Relaxed structures from a DFT study of CH2OH adsorbed on Ru(10-15) precovered with 8.9 O per nm²

They can include metastable forms and reference structures, such as a clean host or a free molecule. Learned potentials proposed many of the starting structures, and made any amorphous part.

A slab (CH3O13Ru80), relaxed in rev-vdW-DF2 with the first 40 atoms held:
97
Lattice="12.5651 0 0 -1.1695 10.7792 0 0 0 22.5" pbc="T T F"
Ru 6.883 0.747 6
Ru 6.591 3.442 6
Ru 6.299 6.136 6
Ru 6.006 8.831 6
Ru 0.308 0.034 6.134
Ru 0.016 2.728 6.134
Ru -0.276 5.423 6.134
Ru -0.569 8.118 6.134
Ru 4.544 1.856 6.804
Ru 4.252 4.551 6.804
Ru 3.96 7.246 6.804
Ru 3.667 9.941 6.804
Ru 10.535 1.143 6.937
Ru 10.242 3.838 6.937
Ru 9.95 6.533 6.937
Ru 9.657 9.227 6.937
Ru 2.498 0.271 7.607
Ru 2.205 2.966 7.607
Ru 1.913 5.661 7.607
Ru 1.621 8.355 7.607
Ru 8.196 2.252 7.741
Ru 7.903 4.947 7.741
Ru 7.611 7.642 7.741
Ru 7.318 10.337 7.741
Ru 0.159 1.381 8.411
Ru -0.134 4.075 8.411
Ru -0.426 6.77 8.411
Ru -0.718 9.465 8.411
Ru 6.149 0.667 8.544
Ru 5.857 3.362 8.544
Ru 5.564 6.057 8.544
Ru 5.272 8.752 8.544
Ru 10.385 2.49 9.214
Ru 10.092 5.185 9.214
Ru 9.8 7.88 9.214
Ru 9.508 10.574 9.214
Ru 3.81 1.777 9.348
Ru 3.518 4.471 9.348
Ru 3.225 7.166 9.348
Ru 2.933 9.861 9.348
Ru 8.341 0.906 10.007
Ru 8.052 3.596 10.006
Ru 7.755 6.294 10.003
Ru 7.463 8.988 10.004
Ru 1.777 0.194 10.121
Ru 1.486 2.89 10.119
Ru 1.195 5.583 10.111
Ru 0.901 8.284 10.117
Ru 5.98 2.011 10.806
Ru 5.684 4.704 10.801
Ru 5.392 7.405 10.799
Ru 5.111 10.098 10.802
Ru 11.969 1.302 10.945
Ru 11.394 6.694 10.95
Ru 11.1 9.373 10.946
Ru 11.684 4.003 10.958
Ru 3.927 0.426 11.594
Ru 3.64 3.121 11.592
Ru 3.344 5.811 11.593
Ru 3.055 8.513 11.595
Ru 9.694 2.412 11.85
Ru 9.405 5.103 11.833
Ru 8.816 10.495 11.847
Ru 9.12 7.803 11.855
Ru 1.702 1.551 12.338
Ru 1.385 4.247 12.339
Ru 1.155 6.937 12.315
Ru 0.835 9.639 12.346
Ru 7.486 0.812 12.517
Ru 7.191 3.508 12.513
Ru 6.873 6.198 12.501
Ru 6.607 8.893 12.512
O 9.304 1.006 13.246
Ru 11.974 2.658 13.179
O 9.007 3.708 13.25
Ru 11.698 5.375 13.212
O 8.67 6.377 13.244
Ru 11.425 8.021 13.218
O 8.42 9.091 13.248
Ru 11.102 10.741 13.172
Ru 5.284 1.933 13.354
Ru 4.992 4.626 13.355
Ru 4.699 7.327 13.354
Ru 4.408 10.021 13.353
O 0.263 6.822 14.042
O 0.7 1.435 14.06
O 0.415 4.112 14.08
O -0.165 9.541 14.073
O 5.25 0.569 14.695
O 4.955 3.262 14.696
H 9.575 5.832 14.697
O 4.673 5.958 14.693
O 4.39 8.655 14.697
O 10.465 6.024 15.083
C 10.563 7.452 15.08
H 9.571 7.917 15.16
H 11.271 7.757 15.857

A slab (CH3O13Ru80), relaxed in rev-vdW-DF2 with the first 40 atoms held:
97
Lattice="12.5651 0 0 -1.1695 10.7792 0 0 0 22.5" pbc="T T F"
Ru 6.883 0.747 6
Ru 6.591 3.442 6
Ru 6.299 6.136 6
Ru 6.006 8.831 6
Ru 0.308 0.034 6.134
Ru 0.016 2.728 6.134
Ru -0.276 5.423 6.134
Ru -0.569 8.118 6.134
Ru 4.544 1.856 6.804
Ru 4.252 4.551 6.804
Ru 3.96 7.246 6.804
Ru 3.667 9.941 6.804
Ru 10.535 1.143 6.937
Ru 10.242 3.838 6.937
Ru 9.95 6.533 6.937
Ru 9.657 9.227 6.937
Ru 2.498 0.271 7.607
Ru 2.205 2.966 7.607
Ru 1.913 5.661 7.607
Ru 1.621 8.355 7.607
Ru 8.196 2.252 7.741
Ru 7.903 4.947 7.741
Ru 7.611 7.642 7.741
Ru 7.318 10.337 7.741
Ru 0.159 1.381 8.411
Ru -0.134 4.075 8.411
Ru -0.426 6.77 8.411
Ru -0.718 9.465 8.411
Ru 6.149 0.667 8.544
Ru 5.857 3.362 8.544
Ru 5.564 6.057 8.544
Ru 5.272 8.752 8.544
Ru 10.385 2.49 9.214
Ru 10.092 5.185 9.214
Ru 9.8 7.88 9.214
Ru 9.508 10.574 9.214
Ru 3.81 1.777 9.348
Ru 3.518 4.471 9.348
Ru 3.225 7.166 9.348
Ru 2.933 9.861 9.348
Ru 8.351 0.906 10.022
Ru 8.048 3.602 10.001
Ru 7.758 6.293 10.004
Ru 7.461 8.983 9.999
Ru 1.761 0.184 10.111
Ru 1.47 2.895 10.107
Ru 1.195 5.574 10.115
Ru 0.896 8.29 10.123
Ru 5.977 2.017 10.803
Ru 5.688 4.705 10.798
Ru 5.389 7.404 10.802
Ru 5.109 10.092 10.798
Ru 11.967 1.3 10.975
Ru 11.691 3.991 10.971
Ru 11.402 6.693 10.959
Ru 11.106 9.387 10.959
Ru 3.924 0.431 11.58
Ru 3.635 3.119 11.586
Ru 3.349 5.814 11.587
Ru 3.057 8.508 11.587
Ru 9.683 2.41 11.829
Ru 9.411 5.107 11.834
Ru 8.805 10.493 11.825
Ru 9.129 7.8 11.855
Ru 1.67 1.547 12.273
Ru 1.428 4.225 12.335
Ru 1.163 6.935 12.322
Ru 0.868 9.668 12.346
Ru 7.427 0.806 12.526
Ru 7.186 3.51 12.514
Ru 6.87 6.197 12.506
Ru 6.604 8.889 12.515
O 9.216 0.996 13.192
O 9.012 3.702 13.236
Ru 11.717 5.396 13.216
O 8.67 6.376 13.245
Ru 11.454 8.01 13.221
O 8.423 9.097 13.233
Ru 12.254 0.005 13.282
Ru 11.957 2.603 13.291
Ru 5.26 1.94 13.354
Ru 4.985 4.626 13.354
Ru 4.698 7.325 13.357
Ru 4.39 10.009 13.352
O 0.425 4.046 14.041
O -0.161 9.603 14.047
O 0.305 6.824 14.065
O 11.325 1.213 14.377
O 5.211 0.565 14.686
O 4.928 3.262 14.7
H 9.591 5.83 14.691
O 4.683 5.956 14.697
O 4.39 8.653 14.703
O 10.481 6.02 15.08
C 10.58 7.449 15.076
H 9.588 7.914 15.146
H 11.28 7.754 15.86

A slab (CH3O13Ru80), relaxed in rev-vdW-DF2 with the first 40 atoms held:
97
Lattice="12.5651 0 0 -1.1695 10.7792 0 0 0 22.5" pbc="T T F"
Ru 6.883 0.747 6
Ru 6.591 3.442 6
Ru 6.299 6.136 6
Ru 6.006 8.831 6
Ru 0.308 0.034 6.134
Ru 0.016 2.728 6.134
Ru -0.276 5.423 6.134
Ru -0.569 8.118 6.134
Ru 4.544 1.856 6.804
Ru 4.252 4.551 6.804
Ru 3.96 7.246 6.804
Ru 3.667 9.941 6.804
Ru 10.535 1.143 6.937
Ru 10.242 3.838 6.937
Ru 9.95 6.533 6.937
Ru 9.657 9.227 6.937
Ru 2.498 0.271 7.607
Ru 2.205 2.966 7.607
Ru 1.913 5.661 7.607
Ru 1.621 8.355 7.607
Ru 8.196 2.252 7.741
Ru 7.903 4.947 7.741
Ru 7.611 7.642 7.741
Ru 7.318 10.337 7.741
Ru 0.159 1.381 8.411
Ru -0.134 4.075 8.411
Ru -0.426 6.77 8.411
Ru -0.718 9.465 8.411
Ru 6.149 0.667 8.544
Ru 5.857 3.362 8.544
Ru 5.564 6.057 8.544
Ru 5.272 8.752 8.544
Ru 10.385 2.49 9.214
Ru 10.092 5.185 9.214
Ru 9.8 7.88 9.214
Ru 9.508 10.574 9.214
Ru 3.81 1.777 9.348
Ru 3.518 4.471 9.348
Ru 3.225 7.166 9.348
Ru 2.933 9.861 9.348
Ru 8.356 0.902 10.011
Ru 8.044 3.602 9.997
Ru 7.762 6.302 10
Ru 7.473 8.983 10
Ru 1.773 0.184 10.104
Ru 1.46 2.892 10.093
Ru 1.204 5.568 10.146
Ru 0.904 8.286 10.13
Ru 5.963 2.016 10.814
Ru 5.677 4.702 10.814
Ru 5.385 7.399 10.807
Ru 5.093 10.093 10.805
Ru 11.989 1.3 10.949
Ru 11.681 3.998 10.919
Ru 11.392 6.7 10.928
Ru 11.108 9.391 10.936
Ru 3.95 0.396 11.59
Ru 3.698 3.125 11.626
Ru 3.36 5.835 11.604
Ru 3.051 8.511 11.608
Ru 9.684 2.403 11.827
Ru 9.41 5.115 11.831
Ru 9.127 7.802 11.84
Ru 8.802 10.501 11.818
Ru 1.615 1.503 12.323
Ru 1.097 6.92 12.348
Ru 0.777 9.68 12.349
Ru 1.329 4.238 12.433
Ru 7.49 0.808 12.497
Ru 7.215 3.51 12.507
Ru 6.927 6.208 12.496
Ru 6.632 8.894 12.499
Ru 12.249 0.016 13.16
O 9.287 0.995 13.234
Ru 11.934 2.575 13.2
O 9.041 3.704 13.231
Ru 11.67 5.384 13.17
O 8.742 6.402 13.245
Ru 11.424 8.024 13.175
O 8.459 9.1 13.23
O 2.587 2.929 13.279
Ru 5.361 1.914 13.37
Ru 5.067 4.676 13.37
Ru 4.731 7.334 13.362
Ru 4.436 10.01 13.362
O 0.261 4.082 14.141
O 0.148 6.822 14.112
O -0.205 9.579 14.092
O 5.335 0.566 14.719
O 5.13 3.286 14.687
O 4.791 5.987 14.728
O 4.422 8.659 14.712
C 11.381 1.863 15.101
O 11.497 0.412 15.156
H 10.316 2.107 15.218
H 12.225 0.153 15.758
H 12.017 2.322 15.869
